First-principles data

WC gives In2Ge2Ga2Te3Se3 [Amm2] (remark: doubtful: it includes the strain energy of another functional's geometry) a formation energy of -0.3 eV/atom.
HSE06 predicts that PdPtSb2 [P-3m1] has a formation energy of -0.6 eV/atom.